Task: estimate the ωB97X-D3(BJ) result for gaseous Zn(OH)(dmap)⁺ (doublet, rearranged, cation of: (1-dimethylamino-2-propoxo)(hydroxo)zinc).
Answer: Hirshfeld charge on the Zn atom 0.66 e and Hirshfeld spin population on the Zn atom 0.00

Task: estimate the ωB97X-D3(BJ) result for gaseous ZnCpMe⁻ (doublet, rearranged, anion of: (cyclopentadienyl)(methyl)zinc) (remark: the ion is at best metastable).
Answer: Hirshfeld charge on the Zn atom 0.05 e and Hirshfeld spin population on the Zn atom 0.70

Q: What does ωB97X-D3(BJ) give for gaseous ZnCl2(OH2)⁺ (doublet, cation of: aquadichlorozinc)?
A: The Hirshfeld charge on the Zn atom is 0.66 e, the Hirshfeld charge on each Cl atom is -0.01 e, the Hirshfeld charge on the aqua ligand is 0.35 e, the Hirshfeld spin population on the Zn atom is 0.01, the Hirshfeld spin population on each Cl atom is 0.49 and the Hirshfeld spin population on the aqua ligand is 0.0.

Q: What does ωB97X-D3(BJ) give for gaseous Zn(GeH3)Cl (name: chloro(germyl)zinc)?
A: The Hirshfeld charge on the Zn atom is 0.42 e, the Hirshfeld charge on the germyl ligand is -0.10 e and the Hirshfeld charge on the Cl atom is -0.32 e.

Q: What does ωB97X-D3(BJ) give for gaseous ZnPh2⁺ (doublet, cation of: diphenylzinc)?
A: The Hirshfeld charge on the Zn atom is 0.58 e, the least positive Hirshfeld charge on one phenyl ligand is -0.08 e, the most positive Hirshfeld charge on one phenyl ligand is 0.50 e, the Hirshfeld spin population on the Zn atom is 0.06, the lowest Hirshfeld spin population on one phenyl ligand is 0.03 and the highest Hirshfeld spin population on one phenyl ligand is 0.91.

Task: estimate the ωB97X-D3(BJ) result for gaseous ZnEt2(NCMe)⁺ (doublet, cation of: (acetonitrile)diethylzinc).
Answer: Hirshfeld charge on the Zn atom 0.56 e, least positive Hirshfeld charge on one ethyl ligand -0.07 e, most positive Hirshfeld charge on one ethyl ligand 0.18 e, Hirshfeld charge on the acetonitrile ligand 0.33 e, Hirshfeld spin population on the Zn atom 0.12 and lowest Hirshfeld spin population on one ethyl ligand 0.16

Task: estimate the ωB97X-D3(BJ) result for gaseous ZnCl(OH)⁺ (doublet, cation of: chloro(hydroxo)zinc).
Answer: Hirshfeld charge on the Zn atom 0.79 e, Hirshfeld charge on the Cl atom -0.12 e, Hirshfeld charge on the hydroxo ligand 0.33 e, Hirshfeld spin population on the Zn atom 0.03, Hirshfeld spin population on the Cl atom 0.02 and Hirshfeld spin population on the hydroxo ligand 0.96

Task: estimate the ωB97X-D3(BJ) result for gaseous ZnCp (name: (cyclopentadienyl)zinc).
Answer: Hirshfeld charge on the Zn atom 0.29 e, Hirshfeld charge on the cyclopentadienyl ligand -0.29 e, Hirshfeld spin population on the Zn atom 0.87 and Hirshfeld spin population on the cyclopentadienyl ligand 0.12